DFT results

Compound  Space group  Functional  Density of states within about 0.2 eV of the Fermi level [states/eV per atom]  Energy relative to the Cmmm structure [meV/atom]
IrTi  Cmcm, No. 63  r2SCAN  0.774  6.94